First-principles data

| formula | space group | case | theory | remark | substitution energy [eV] |
|---|---|---|---|---|---|
| AgInGa2 | No. 123 | zinc at the silver position, 1 of 8 replaced | r²SCAN | doubtful | 0.10 |
| IrSn2 | No. 225 | cobalt at the iridium position, 1 of 8 replaced | mBEEF | doubtful: it includes the strain energy of another functional's geometry | 0.88 |
| SnSi7C8 | No. 5 | germanium at the carbon position (site 1 of 4), 1 of 24 replaced | mBEEF | doubtful: it includes the strain energy of another functional's geometry | 3.63 |
| L21 FeCo2Ge | - | silicon at the cobalt position, 1 of 16 replaced | SevenNet-0 (machine-learned potential) | - | 1.23 |